Q: What does HSE06 give for tetragonal Pt4S in P-421c, no. 114 (at 5 GPa)?
A: The density of states within about 0.2 eV of the Fermi energy is 0.249 states/eV per atom.

Task: estimate the LDA result for Ti4Ru3Al in Pmmm.
Answer: density of states within about 0.2 eV of the Fermi energy 0.504 states/eV per atom

Task: estimate the PBEsol result for SrNbF6 in Fm-3m (-3.6% uniaxial strain along [110], other dimensions held).
Answer: density of states within about 0.2 eV of the Fermi energy 1.684 states/eV per atom, strain-induced change in total energy 8.024 meV/atom and uniaxial stress σ (positive in tension) -3.101 GPa

Q: What does rev-vdW-DF2 give for Cr2PdTe6 in P-31m?
A: The density of states within about 0.2 eV of the Fermi energy is 0.444 states/eV per atom, the spin polarization near the Fermi level is 34.52 % and the maximum local spin moment is 2.686 μB.

Task: estimate the BLYP result for Ti3MoC3N in R3m.
Answer: density of states within about 0.2 eV of the Fermi energy 0.392 states/eV per atom

Q: What does PBEsol give for orthorhombic La4CoBiSb in Amm2, no. 38?
A: The density of states within about 0.2 eV of the Fermi energy is 0.748 states/eV per atom.

Task: estimate the optB88-vdW result for trigonal BaYZn2Ga2 in P-3m1, no. 164.
Answer: density of states within about 0.2 eV of the Fermi energy 0.442 states/eV per atom

Q: What does HSE06 give for LaPtSi2 in Cmcm?
A: The density of states within about 0.2 eV of the Fermi energy is 0.343 states/eV per atom.

Q: What does MS-B86bl give for NiCuAl2 in Imm2 (+3% biaxial strain in the (001) plane)?
A: The density of states within about 0.2 eV of the Fermi energy is 0.391 states/eV per atom and the mean carrier speed at the Fermi energy is 6.474 10⁵ m/s.

Q: What does HSE06 give for WFe3Si2 in P4/mmm?
A: The density of states within about 0.2 eV of the Fermi energy is 0.232 states/eV per atom.

Task: estimate the PBEsol result for tetragonal Pd5Ag2As in I4/mmm, no. 139.
Answer: density of states within about 0.2 eV of the Fermi energy 0.499 states/eV per atom

Task: estimate the PBEsol result for orthorhombic V5Co in Cmmm, no. 65 (+0.75% biaxial strain in the (001) plane).
Answer: density of states within about 0.2 eV of the Fermi energy 0.936 states/eV per atom, strain-induced change in total energy 0.995 meV/atom and average in-plane normal stress (+ tensile, − compressive) 1.890 GPa

Q: What does r²SCAN give for hexagonal Sr2Zn3Al in P-6m2, no. 187 (+2% biaxial strain in the (11-20) plane, other dimensions held)?
A: The density of states within about 0.2 eV of the Fermi energy is 0.606 states/eV per atom.

Q: What does PBEsol give for CrAu5 in Cmmm (-3.6% uniaxial strain along [010])?
A: The density of states within about 0.2 eV of the Fermi energy is 0.426 states/eV per atom, the spin polarization near the Fermi level is 3.71 %, the maximum local spin moment is 3.357 μB, the strain-induced change in total energy is 3.144 meV/atom and the uniaxial stress σ (positive in tension) is -1.649 GPa.

Q: What does HSE06 give for tetragonal InAl2 in I4/mmm, no. 139 (remark: doubtful: it relaxed to a cell whose proportions differ from the given one's by over 8%)?
A: The density of states within about 0.2 eV of the Fermi energy is 0.375 states/eV per atom and the mean carrier speed at the Fermi energy is 13.60 10⁵ m/s.

Task: estimate the PBEsol+D3 result for tetragonal LaAg2Pb2 in I4/mmm, no. 139.
Answer: density of states within about 0.2 eV of the Fermi energy 0.290 states/eV per atom

Q: What does PBEsol give for Y6C2N in C2/m (+3% biaxial strain in the (010) plane, other dimensions held)?
A: The density of states within about 0.2 eV of the Fermi energy is 0.943 states/eV per atom, the strain-induced change in total energy is 18.48 meV/atom and the average in-plane normal stress (+ tensile, − compressive) is 4.288 GPa.

Q: What does mBEEF give for Rb3NiH6 in Fm-3m?
A: The density of states within about 0.2 eV of the Fermi energy is 0.364 states/eV per atom.

Task: estimate the LDA result for tetragonal AgIn6Bi in P4/mmm, no. 123.
Answer: density of states within about 0.2 eV of the Fermi energy 0.435 states/eV per atom

Q: What does PBEsol+SOC give for MnCo in Pm-3m?
A: The density of states within about 0.2 eV of the Fermi energy is 0.897 states/eV per atom, the maximum local spin moment is 2.730 μB and the largest absolute orbital contribution to an atom's magnetic moment is 0.041 μB.

Task: estimate the PBEsol result for rhombohedral Ir3Al3Si in R-3m, no. 166.
Answer: density of states within about 0.2 eV of the Fermi energy 0.444 states/eV per atom, Hill shear modulus 81.26 GPa, aggregate Young's modulus Y (VRH) 215.9 GPa, elastic tensor component C11 345.0 GPa, elastic tensor component C12 167.2 GPa and elastic tensor component C13 129.2 GPa

Task: estimate the r²SCAN result for Al4W5 in I4/mmm.
Answer: density of states within about 0.2 eV of the Fermi energy 0.575 states/eV per atom

Task: estimate the optPBE-vdW result for rhombohedral Ta4Ge3P in R-3m, no. 166.
Answer: density of states within about 0.2 eV of the Fermi energy 0.398 states/eV per atom

Q: What does r²SCAN+SOC give for monoclinic BaBi2 in C2/m, no. 12 (remark: doubtful)?
A: The density of states within about 0.2 eV of the Fermi energy is 0.413 states/eV per atom.

Q: What does PBEsol give for rhombohedral AlAgF6 in R-3, no. 148 (-3% uniaxial strain along [0001]) (remark: doubtful: the average over energy may be far from the value at the Fermi level itself, and can even change the other way)?
A: The density of states within about 0.2 eV of the Fermi energy is 1.332 states/eV per atom.

Task: estimate the v2-sregTM result for rhombohedral Si2HfVN4 in R3m, no. 160.
Answer: density of states within about 0.2 eV of the Fermi energy 0.375 states/eV per atom, spin polarization near the Fermi level 8.02 % and maximum local spin moment 1.064 μB

Q: What does MS-B86bl give for rhombohedral Sn2Te3 in R-3m, no. 166 (+1.5% biaxial strain in the (0001) plane)?
A: The density of states within about 0.2 eV of the Fermi energy is 0.474 states/eV per atom.

Q: What does PBEsol give for orthorhombic Mg5In in Amm2, no. 38?
A: The density of states within about 0.2 eV of the Fermi energy is 0.422 states/eV per atom, the Hill shear modulus is 16.69 GPa, the aggregate Young's modulus Y (VRH) is 43.96 GPa, the ν_H is 0.317, the polycrystalline longitudinal elastic wave velocity v_l is 4.626 km s⁻¹ and the polycrystalline transverse sound velocity is 2.396 km s⁻¹.

Q: What does mBEEF give for TiCo5 in F-43m (remark: doubtful)?
A: The density of states within about 0.2 eV of the Fermi energy is 0.962 states/eV per atom, the spin polarization near the Fermi level is -63.13 % and the maximum local spin moment is 1.880 μB.

Task: estimate the HSE06 result for cubic ordered Si0.75Sn0.25 in Fm-3m, no. 225.
Answer: density of states within about 0.2 eV of the Fermi energy 0.558 states/eV per atom and mean carrier speed at the Fermi energy 12.10 10⁵ m/s

Task: estimate the TPSS result for rhombohedral Mg2In3 in R-3m, no. 166.
Answer: density of states within about 0.2 eV of the Fermi energy 0.365 states/eV per atom

Task: estimate the LDA result for trigonal AgAu5Ga2Bi2 in P3m1, no. 156.
Answer: density of states within about 0.2 eV of the Fermi energy 0.371 states/eV per atom